Simulation summary

DFT (r2SCAN) predicts that WRh$_5$ in P$\bar{6}$2m has a total magnetic moment per atom of 0.00 Bohr magnetons per atom.

hybrid DFT (HSE06) predicts that SrBiVO$_5$ in P$\bar{1}$ has a computed minimum direct band gap of 4.19 eV.

r²SCAN+rVV10 gives the Mg$_6$GaGe$_2$(11$\bar{2}$1) surface in P$\bar{6}$2m a γ$_{surf}$ of 0.90 J/m^2.

In the lab, Bi2Te3 (R-3m) shows a density of 7.73 g/cm³ (298 K). rev-vdW-DF2 predicts that rhombohedral bismuth telluride has a ρ$_{calc}$ of 7.62 g/cm^3 and an energy above the convex hull of competing phases of -55 meV per atom.